Computed values

Compound; Space group; System; Functional; Remark; Substitution energy [eV]
rhombohedral Zr₂Ti₃Ir; R-3m; point defect Hf_Ti, substituted fraction x = 1/12; PET-OMat-S (machine-learned potential); -; 0.3
monoclinic Y₃GeTe₂; C2/m; point defect I_Te (site 1 of 3), substituted fraction x = 1/12; HSE; -; 1.4
Hf7TiC8; P4/mmm; B substituting for C (site 1 of 4), 1 in 16; GGA-PBEsol; -; 1.2
Hf3Ge2; P4/mbm; Li substituting for Hf (4-fold site), 1 in 18; HSE; -; 1.2
monoclinic Au₇AgIn₂Sn₂; C2/m; point defect Ge_Sn, substituted fraction x = 1/4; MS-PBEl; doubtful: it includes the strain energy of another functional's geometry; 0.6
tetragonal Ga₄GeSb₂Te; I-42m; point defect Al_Ga, substituted fraction x = 1/16; PET-MAD-S 1.6 (machine-learned potential); -; 0.0
trigonal Ca₃IrIn₃Ge₂; P31m; point defect Si_Ge, substituted fraction x = 1/6; PET-MAD-S 1.6 (machine-learned potential); -; 0.4
tetragonal Rb₃MgH₅; I4/mcm; point defect Au_Mg, substituted fraction x = 1/4; r²SCAN; -; 1.1
cubic perovskite BaMoO₃; -; point defect K_Ba, substituted fraction x = 1/8; r2SCAN-L; doubtful: it includes the strain energy of another functional's geometry; 1.7
hexagonal CsAlF₄; P-62m; point defect Sn_Al, substituted fraction x = 1/6; rMS-RPBEl; doubtful: it includes the strain energy of another functional's geometry; 6.0
orthorhombic NbW₃Se₈; Pmm2; point defect I_Se (site 2 of 4), substituted fraction x = 1/16; rev-vdW-DF2; -; 1.0
tetragonal YTaGe; P4/nmm; point defect In_Ge, substituted fraction x = 1/8; r2SCAN+SOC; -; 1.5
Au3Ag2In3; C2/m; Sn substituting for In (next to 4 Ag and 6 Au), 1 in 9; WC; doubtful: it includes the strain energy of another functional's geometry; 0.2
tetragonal ScPt₆Al; P4/mmm; point defect Ga_Pt (next to 4 Al and 8 Pt), substituted fraction x = 1/24; GGA-PBEsol; -; -0.9
hexagonal SrRh₆As₄; P-6m2; point defect Ge_As (9-fold site), substituted fraction x = 1/12; MACE-MPA-0 (machine-learned potential); -; -0.3
monoclinic W₂Mo₂S₇Te; Pm; point defect Br_Te, substituted fraction x = 1/4; r2SCAN+D3(BJ); -; 0.4
cubic pyrochlore Ca₂Nb₂O₇; -; point defect Ru_Ca, substituted fraction x = 1/8; r²SCAN; -; 7.3
Sc3GaO; Pm-3m; N substituting for O, 1 in 7; r²SCAN; -; 1.6
LaIrPtGa2; Cmme; Zn substituting for Ga (5-fold site), 1 in 12; optB88-vdW; doubtful: it includes the strain energy of another functional's geometry; 0.8
monoclinic Y₃Cu₂Ga₉; C2/m; point defect Al_Ga (6-fold site), substituted fraction x = 1/18; optPBE-vdW; doubtful: it includes the strain energy of another functional's geometry; -0.1
PdNiF6; R-3; Cu substituting for Ni, 1 in 4; r2SCAN+rVV10; -; 1.5
rhombohedral ScBi₂InO₆; R3; point defect Cd_Bi (site 2 of 2), substituted fraction x = 1/8; LDA; doubtful: it includes the strain energy of another functional's geometry; 1.3
trigonal Ba₂Ag; P31m; point defect Zn_Ag (site 1 of 2), substituted fraction x = 1/9; MACE-MPA-0 (machine-learned potential); -; 0.2
Heusler MnFe₂Si; -; point defect Li_Si, substituted fraction x = 1/8; vdW-DF2; doubtful: it includes the strain energy of another functional's geometry; 1.1